First-principles data

Calculations on YInAl₂N₄ [Pmmm] (at 2.5 GPa) with PET-OMat-S (machine-learned potential) yield a mean atomic volume of 11.4 Å3/atom.
With PBE, we obtain for V₄CN₃ [Pm-3m] (on the lattice of Ti4CN3) an incompressibility of 185 GPa.